1. Ti3ZnAl (Cmcm): r²SCAN magnitude of the Al quadrupole coupling constant 10.8 MHz, highest Al NQR frequency 3.24 MHz
2. Ba2Mg2Sb2O (P63/mmc): HSE calculated direct gap E_g^dir 2.01 eV, calculated E_g (with SOC) 1.18 eV, calculated minimum direct band gap with spin-orbit coupling 1.95 eV
3. Co3IrSb12 (R-3): r²SCAN heat of formation -0.20 eV/atom
4. CuCo2F6 (P42/mnm): r2SCAN+U number of electrons in occupied 3d states per Cu atom 9.1, centroid of the occupied Cu 3d PDOS (E_VBM = 0) -2.15 eV, number of electrons in occupied 3d states per Co atom 7.1, centroid of the occupied Co 3d PDOS (E_VBM = 0) -2.59 eV, number of electrons in occupied 2p states per F atom 5.7, centroid of the occupied F 2p PDOS (E_VBM = 0) -4.63 eV